First-principles data

According to r²SCAN, SrThI6 [R-3] has a formation energy per atom of -1.79 eV atom⁻¹.
According to rSCAN, VRhGe [F-43m, No. 216] has a formation energy per atom of -0.48 eV atom⁻¹.
According to PBEsol, Hf2SnO6 [P-31m, No. 162] (remark: doubtful: two programs disagree under PBEsol) has a formation energy per atom of -2.80 eV atom⁻¹.
At the LDA level, Ca3La4O9 [R32, No. 155] (remark: doubtful: it includes the strain energy of another functional's geometry) shows a formation energy per atom of -3.42 eV atom⁻¹.
According to r²SCAN, Hg2SnSiAs4 [I-4] has a formation energy per atom of -0.05 eV atom⁻¹.
At the RPA@r2SCAN level, In2CH2 [P-3m1, No. 164] shows a formation energy per atom of 0.65 eV atom⁻¹.
According to r²SCAN, KLi2AsS4 [I-42m, No. 121] has a formation energy per atom of -1.03 eV atom⁻¹.
At the r²SCAN level, V4GaC2P [P-6m2] shows a formation energy per atom of -0.72 eV atom⁻¹.
At the LDA level, AlPS2Se2 [P1, No. 1] (remark: doubtful: it includes the strain energy of another functional's geometry) shows a formation energy per atom of -0.49 eV atom⁻¹.
At the optB86b-vdW level, SnGeSeTe [P21/m] shows a formation energy per atom of -0.22 eV atom⁻¹.
At the PBEsol level, Pb2GeSi7 [R3m, No. 160] shows a formation energy per atom of 0.27 eV atom⁻¹.
According to r2SCAN+rVV10, ZnGeAs2 [Pna21, No. 33] has a formation energy per atom of -0.20 eV atom⁻¹. When ZnGeAs2 (I-42d) is measured, the formation enthalpy is -73.2 kJ/mol.
According to HSE06, Sb3GaP4 [Pm, No. 6] (remark: doubtful: it includes the strain energy of another functional's geometry) has a formation energy per atom of 0.14 eV atom⁻¹.
According to LDA, MgZnO2 [I-42d, No. 122] has a formation energy per atom of -2.33 eV atom⁻¹.
At the vdW-DF-C09 level, Ag2FeSnS4 [Fmm2, No. 42] (remark: doubtful: it includes the strain energy of another functional's geometry) shows a formation energy per atom of -0.33 eV atom⁻¹. In experiments on Ag2FeSnS4 (phase not stated), the formation enthalpy is -322.1 kJ/mol, or -0.4173 eV/atom (298 K, EMF).
According to PBEsol, K3LaY2Te6 [C2/m, No. 12] has a formation energy per atom of -1.41 eV atom⁻¹.
According to HSE06, CuScTe2 [R3m] has a formation energy per atom of -0.78 eV atom⁻¹.
According to MS1, AlZnSn [P63mc, No. 186] (remark: doubtful: it includes the strain energy of another functional's geometry) has a formation energy per atom of 0.13 eV atom⁻¹.
According to PET-MAD-S 1.6 (machine-learned potential), TaPd2 [Immm, No. 71] (remark: doubtful: it relaxed to a cell whose proportions differ from the given one's by over 8%) has a formation energy per atom of -0.44 eV atom⁻¹.
At the HSE06 level, Mg3Zn2Se2Te3 [Imm2, No. 44] shows a formation energy per atom of -0.95 eV atom⁻¹.
At the SCAN level, LaAgIn5 [P4/mmm] shows a formation energy per atom of -0.39 eV atom⁻¹.
At the vdW-DF3-opt2 level, KBiSTe [R3m, No. 160] shows a formation energy per atom of -0.77 eV atom⁻¹.
According to MS-PBEl, NbW [Pmm2, No. 25] (remark: doubtful: it includes the strain energy of another functional's geometry) has a formation energy per atom of 0.11 eV atom⁻¹.
According to PBEsol, Sc3Pt2Al [Immm, No. 71] has a formation energy per atom of -1.00 eV atom⁻¹.
According to r²SCAN, Co3RhO8 [R-3m, No. 166] (remark: doubtful: it includes the strain energy of another functional's geometry) has a formation energy per atom of -0.91 eV atom⁻¹.
At the r²SCAN level, CsInRuH6 [P312, No. 149] shows a formation energy per atom of -0.19 eV atom⁻¹.
According to r2SCAN+D3(BJ)-ATM, chalcopyrite LiInSe2 [I-42d] has a formation energy per atom of -1.05 eV atom⁻¹.
According to SG4, CaLa2SbN [P4/mmm] has a formation energy per atom of -1.08 eV atom⁻¹.
At the r²SCAN level, Mn4Al4SiGe3 [I4mm, No. 107] shows a formation energy per atom of -0.23 eV atom⁻¹.
According to PBEsol, NaAcPb2Se2S2 [Imm2, No. 44] has a formation energy per atom of -1.16 eV atom⁻¹.
At the PET-MAD-S 1.6 (machine-learned potential) level, Sc4CSeS2 [P2/m] shows a formation energy per atom of -1.78 eV atom⁻¹.
According to r²SCAN, NbMoN [P31m, No. 157] has a formation energy per atom of -0.68 eV atom⁻¹.